TlCu2S2 (I4/mmm), r2SCAN structure / LAK / G/A (ballistic) across (001) 0.165 ×10¹⁵ S/m² / G/A (ballistic) across (100) 0.415 ×10¹⁵ S/m² / G/A (ballistic) across (110) 0.396 ×10¹⁵ S/m² / G/A (ballistic) across (101) 0.403 ×10¹⁵ S/m² / G/A (ballistic) across (111) 0.392 ×10¹⁵ S/m²
amorphous indium zinc oxide (In:Zn = 1:3 in atomic ratio) with interstitial hydrogen, 153-atom sample no. 2 / DD-PBE0 + transition-state theory with r2SCAN prefactors (remark: a learned potential made the glass; the activation energy is too high, to judge by measurements) / Ea from an Arrhenius fit of the defect diffusivity over 100–400 °C, charge state +1 1.53 eV / log D0 (base 10, D0 in cm²/s) from the Arrhenius relation D = D0 exp(-Ea/kT), q = +1, 100 to 400 °C -0.3
methylated amorphous SiO2 (a model of SiOCH), with 2.8 Si-CH3 and 1.4 OH per nm², reaction O-H* + SiMe2(NMe2)2 → O-SiMe2(NMe2)* + HNMe2 (SiMe2(NMe2)2 = bis(dimethylamino)dimethylsilane), 1.45 nm² cell, gas at 10 Pa / transition-state theory on rev-vdW-DF2//r2SCAN+rVV10 (remark: this method missed its lab check on sticking probabilities; one patch of a glass that a learned potential made; the slab may have a lower form) / lg(r_net / s⁻¹) per site, competing pathways excluded, T = 150 °C -1.3 / lg(r_net / s⁻¹) per site, competing pathways excluded, T = 250 °C -1.6 / lg(r_net / s⁻¹) per site, competing pathways excluded, T = 350 °C -1.9 / lg(r_net / s⁻¹) per site, competing pathways excluded, T = 450 °C -2.0
Si(111) with a monolayer of H (one on each outermost Si atom), etch step (*Si)GeF3 + HF(g) → *SiH + GeF4(g) (HF breaking the last Ge-Si back bond), 1.15 nm² cell / HSE06-D3(BJ)//r2SCAN+rVV10 with a ωB97M-V cluster correction (remark: not checked against measurements) / E_ads of the reactant (negative if bound) -0.31 eV / reaction energy from separated reactants to separated products 0.40 eV / energy change on forming the adsorbed products from the separated reactants 0.18 eV / desorption energy of the gas-phase product 0.22 eV